Simulation summary

Cd_Na in NaTl₂MnCl₆ in No. 87 (1 in 5) was studied in GGA-PBEsol, where its net spin magnetisation per cell equals 21 μB and its largest on-site spin moment equals 3.743 μB.
Zn12SbAs7O24 in P1 was studied in r²SCAN, where its electron band mass equals 2.99 m0.
Ti_Ag (6-fold site) in Ag₄TeO₄S in No. 198 (1 in 16) was studied in HSE (remark: doubtful), where its calculated maximum bandgap in the neighbourhood of the Fermi energy equals 1.349 eV and its calculated HOMO-LUMO energy gap ΔEHL equals 1.349 eV.
Within HSE, a neutral Mg vacancy (next to 8 Mg and 4 Pt) in Mg5Pt2 in P-1 (28-atom cell) is found to have a mean density of states in a window of roughly ±0.4 eV centred on EF of 0.308 states/eV per atom.